- Rh5Si3 (space group Pbam), (041) surface: PBEsol γ<sub>surf</sub> 2.12 J m-2
- Ni6Si2B (space group P-62m), (11-21) surface, no spin: r2SCAN γ<sub>surf</sub> 2.09 J m-2
- tetragonal B1 Nb1 O4 (112) surface (space group I4<sub>1</sub>/amd): r2SCAN+rVV10 γ<sub>surf</sub> 1.22 J m-2
- cubic silver(I) phosphate (110) surface: r2SCAN γ<sub>surf</sub> 0.46 J m-2
- orthorhombic Al2 Cs1 K1 O4 (101) surface (space group Pbca): r2SCAN+rVV10 γ<sub>surf</sub> 1.33 J m-2
- hexagonal Ge2 Rh3 Sb1 (10-11) surface (space group P6/mmm): r2SCAN+rVV10 (remark: perhaps lowered by a distortion) γ<sub>surf</sub> 1.41 J m-2
- monoclinic Hg1 K2 Sn1 Te6 Zn2 (10-1) surface (space group C2/c): r2SCAN+rVV10 (remark: perhaps lowered by a distortion) γ<sub>surf</sub> 0.35 J m-2
- cubic ordered BiSb<sub>0.5</sub>As<sub>0.5</sub> (100) surface (space group Fd-3m): r2SCAN+rVV10 (remark: perhaps lowered by a distortion) γ<sub>surf</sub> 0.42 J m-2
- Fe5AlB2 (space group I4/mcm), (001) surface: r2SCAN γ<sub>surf</sub> 2.12 J m-2
- tetragonal Sr1 Te2 Tl2 (001) surface (space group P4/nmm): r2SCAN+rVV10 γ<sub>surf</sub> 0.30 J m-2
- orthorhombic ordered SbTe<sub>0.5</sub>S<sub>2.5</sub> (100) surface (space group Cmcm): r2SCAN+rVV10 (remark: perhaps lowered by a distortion) γ<sub>surf</sub> 0.20 J m-2
- monoclinic Al3 Mg2 Si5 (201) surface (space group Pm): r2SCAN γ<sub>surf</sub> 0.71 J m-2